- La2PdAu3Ga4 (P-4m2): r²SCAN CIE 1976 lightness 81, a* value -3, color parameter b* 11, CIELAB chroma C* 12
- LaZn2In2 (I4/mmm, #139): r²SCAN CIE 1976 lightness 80, a* value 1, color parameter b* -1, CIELAB chroma C* 2
- YRh2B (P6222, #180): r²SCAN CIE 1976 lightness 77, a* value 3, color parameter b* 5, CIELAB chroma C* 5
- IrTe2S6 (C2/m, #12): r²SCAN+rVV10 CIE 1976 lightness 66, a* value -1, color parameter b* -3, CIELAB chroma C* 4
- RuRhCuSi (F-43m): r²SCAN CIE 1976 lightness 76, a* value -2, color parameter b* 4, CIELAB chroma C* 4
- RhCuZn3 (Cmcm): r²SCAN CIE 1976 lightness 78, a* value 3, color parameter b* 9, CIELAB chroma C* 9
- RhInSn3 (C2/m, #12): r²SCAN CIE 1976 lightness 85, a* value -1, color parameter b* 2, CIELAB chroma C* 2
- Sr3InO (C2/c): r²SCAN+rVV10 CIE 1976 lightness 71, a* value 4, color parameter b* 7, CIELAB chroma C* 8
- Mg5Pt2AgIn2 (P4/mbm): r²SCAN CIE 1976 lightness 91, a* value 0.00, color parameter b* 4, CIELAB chroma C* 4
- Zr2TiIr9 (P4/mmm): r²SCAN CIE 1976 lightness 78, a* value -3, color parameter b* -6, CIELAB chroma C* 6
- CaIrGe2Si (I4mm, #107): r²SCAN CIE 1976 lightness 79, a* value 5, color parameter b* 10, CIELAB chroma C* 11
- CrMn (Pm-3m): r²SCAN CIE 1976 lightness 67, a* value 1, color parameter b* -6, CIELAB chroma C* 6
- Ta3S2 (I4/mmm): r²SCAN+rVV10 CIE 1976 lightness 79, a* value -1, color parameter b* 12, CIELAB chroma C* 12
- SrAgAu2Ga2 (P-3m1, #164): r²SCAN CIE 1976 lightness 83, a* value -2, color parameter b* 9, CIELAB chroma C* 10
- Sr2NiZn3Ge4 (P-4m2, #115): r²SCAN CIE 1976 lightness 75, a* value 1, color parameter b* -4, CIELAB chroma C* 4
- GdIn3 (Pm-3m): r²SCAN CIE 1976 lightness 87, a* value 1, color parameter b* 3, CIELAB chroma C* 3